Simulation summary

Experimentally, Mn (I-43m) has a bulk modulus of 118 GPa (293 K). PBE+SOC gives Mn (space group Fm-3m) an incompressibility of 289 GPa. PBE predicts that Nb<sub>2</sub>TaK<sub>3</sub>O<sub>9</sub> (space group Cm, No. 8) (remark: doubtful: it includes the strain energy of another functional's geometry) has an E<sub>form</sub> of -2.57 eV atom⁻¹. HSE06@PBE predicts that a 2D slab of SnSeS has a CBM depth below vacuum of 4.98 eV. PBEsol predicts that TiZr<sub>3</sub>Hf<sub>2</sub>N<sub>6</sub> (space group P3m1, No. 156) (-3.6% biaxial strain in the (0001) plane, other dimensions held) has a density of electronic states g(E) within roughly 0.4 eV on either side of the Fermi level of 0.308 states/eV per atom, a strain energy of 63.47 meV per atom and a mean in-plane stress σ<sub>∥</sub> (positive = tensile) of -27.05 GPa. LDA predicts that CoFeB (space group Ima2, No. 46) (-0.75% biaxial strain in the (001) plane) has a spin polarisation near the Fermi level of -28.42 %, a maximum local spin moment of 1.708 μ_B, a strain energy of 1.451 meV per atom and a mean in-plane stress σ<sub>∥</sub> (positive = tensile) of -3.672 GPa. rSCAN predicts that calcite-type FeBO3 (space group R-3c) (spins alternating (0001) planes) has a total magnetic moment per atom of 0.00 μ_B/atom. MACE-MPA-0 (machine-learned potential) gives Mn<sub>4</sub>S<sub>2</sub>TeSe (space group P-6m2, No. 187) (remark: not the ground state; without LO-TO splitting) a top zone-centre optical mode of 188 cm⁻¹. PET-OMAD-S (machine-learned potential) predicts that L12-ordered CuAu<sub>3</sub> has a min. optical phonon freq. at Γ (imag. as negative) of 85.36 cm⁻¹. PBE predicts that a 2D slab of Bi<sub>2</sub>Te<sub>2</sub>S (+3.6% uniaxial strain along a shortest lattice vector, other dimensions held) (remark: doubtful) has a harmonic mean of the directional hole effective masses of 0.264 m₀. revPBE+SOC predicts that klockmannite CuSe (space group P63/mmc) (at 6 GPa) has a density of electronic states g(E) within roughly 0.4 eV on either side of the Fermi level of 0.303 states/eV per atom. HSE06@PBE predicts that Ge<sub>8</sub>SSe<sub>7</sub> (space group Pm, No. 6) (+2.4% uniaxial strain along [010]) has a computed minimum vertical band gap of 1.260 eV. PBE gives AuInSb<sub>2</sub> (space group P-4m2, No. 115) a density of 6.928 g/cm3, an average nearest-neighbor distance ⟨d<sub>NN</sub>⟩ of 2.743 Å, a length of lattice vector a of 4.632 Å and an Au-site bond length averaged over the 4 nearest neighbours of 2.696 Å.